compound & case & theory & remark & result \\
\hline
amorphous indium-zinc oxide (5:1 In:Zn) & O atom (neighbours In at 2.05 Å (which has 5 O), In at 2.10 Å (6 O), In at 2.19 Å (6 O); H at 2.28 Å; 2.28 Å from the defect) at interstitial H (charge -1; as H on metal; nearest metals In at 1.9 Å, In at 2.0 Å, In at 2.2 Å, In at 3.2 Å and Zn at 3.3 Å) & HSE06 on r²SCAN geometries & such values missed their lab check; a learned potential made the glass; usually not the lowest form at this charge; the sign means little, as η is near 1 & ¹⁷O NMR quadrupolar coupling parameter C_Q 2.74 MHz; EFG asymmetry parameter η 0.92 \\
amorphous In-Ga-Zn-O (In:Ga:Zn = 2:1:1) & O atom (bonded to 3 In and 1 Ga; 2.50 Å from the defect) at interstitial H (charge +1; as a hydroxyl; nearest metals In at 2.6 Å, In at 2.8 Å, Ga at 2.8 Å, In at 2.9 Å and Ga at 3.1 Å) & LAK on r²SCAN geometries & such values missed their lab check; a learned potential made the glass & ¹⁷O NMR quadrupolar coupling parameter C_Q 2.38 MHz \\
InGaZnO$_{4}$ with an amorphous structure & O atom (bonded to 1 In, 1 Ga and 2 Zn; to 2 In, 1 Ga and 1 Zn without the defect; 3.69 Å from the defect) at an O vacancy (charge +2; the missing O was bonded to 3 In; nearest metals In at 2.1 Å, In at 2.2 Å, In at 2.2 Å, Zn at 3.0 Å and In at 3.2 Å) & LAK on r²SCAN geometries & such values missed their lab check; a learned potential made the glass & ¹⁷O NMR quadrupolar coupling parameter C_Q -3.98 MHz \\
amorphous indium-gallium oxide (3:1 In:Ga) & O atom (bonded to 2 In and 1 Ga at 1.89 to 2.11 Å), sample 4, generated by quenching, no defect introduced & HSE06 on r²SCAN geometries & such values missed their lab check; a learned potential made the glass & ¹⁷O NMR quadrupolar coupling parameter C_Q 5.12 MHz \\